surface reaction C6H6* → CHCHCHCHCHCH* over Rh(100) by harmonic transition-state theory on rev-vdW-DF2 (remark: this method missed its lab check on barriers) -> log10 of the forward rate constant in s⁻¹ (200 °C) -3.7, log10 of the forward rate constant in s⁻¹ (300 °C) -0.8, log10 of the forward rate constant in s⁻¹ (400 °C) 1.2, log10 of the backward rate constant in s⁻¹ (300 °C) 5.6, log10 of the reaction probability per collision from the gas (300 °C) 0.0
reaction N2H4* → 2 NH2* on Ru(0001) precovered with 3.1 Me-amd per nm², 1.59 nm² cell, Me-amd: N,N'-dimethylacetamidinate by harmonic transition-state theory on rev-vdW-DF2 (remark: this method missed its lab check on clean surfaces' barriers) -> log10 of the forward rate constant in s⁻¹ (200 °C) 8.3, log10 of the forward rate constant in s⁻¹ (300 °C) 9.1, log10 of the forward rate constant in s⁻¹ (400 °C) 9.6, log10 of the backward rate constant in s⁻¹ (300 °C, per site at unit coverages) -9.7
splitting of surface-bound N2H4 into 2 surface-bound NH2 fragments on the (321) face of molybdenum already carrying 1.2 C6H6 per square nanometer, surface cell area 1.67 nm² by harmonic transition-state theory on rev-vdW-DF2 (remark: this method missed its lab check on clean surfaces' barriers; no saddle was found on the path) -> log10 of the forward rate constant in s⁻¹ (200 °C) 12.3, log10 of the forward rate constant in s⁻¹ (300 °C) 12.5, log10 of the forward rate constant in s⁻¹ (400 °C) 12.7, log10 of the backward rate constant in s⁻¹ (300 °C, per site at unit coverages) -19.2